First-principles data

Within revTPSS, orthorhombic Mn3Pd5 (space group Cmmm) is found to have an average volume per atom of 14.3 Å³ per atom.

Within r2SCAN, MgTi2B6 (space group P6/mmm) is found to have an average volume per atom of 8.9 Å³ per atom.

SiN2 (space group Pa-3) was studied in r2SCAN, where its average volume per atom equals 7.3 Å³ per atom.

Within r2SCAN, hexagonal IrLaSn (space group P-62m) is found to have an average volume per atom of 23.1 Å³ per atom.